compound; system; method; remark; result
Ge(100)-2×1 with the dangling bond of every dimer atom saturated by one H; etch step (*Ge)2(*GeH)Ge(OH) + H2O(g) → (*Ge)(*GeH)Ge(OH)2 + *GeH (H2O breaking the Ge-Ge back bond), 1.28 nm² cell; rev-vdW-DF2//r²SCAN+rVV10; not checked against measurements; "pre-reaction adsorption energy (negative = favorable) -0.47 eV; product energy minus the sum of the isolated reactant energies 0.47 eV"
bare Si(100) surface, p(2×2) buckled-dimer reconstruction; reaction Zr(NEtMe)4 → Zr(NEtMe)3* + NEtMe* (dissociative adsorption), 1.18 nm² cell; RPBE//r²SCAN+rVV10; not checked against measurements; "adsorption energy prior to reaction (negative values indicate binding) -1.04 eV; E_rxn of the product vs. separated reactants -0.46 eV; ΔE from the isolated reactants to the product at the lowest-energy site found -1.86 eV"